DFT results

crystal	symmetry	theory	average volume per atom [Å³/atom]
Ga2Pt3Sr	P6/mmm	SCAN	17.8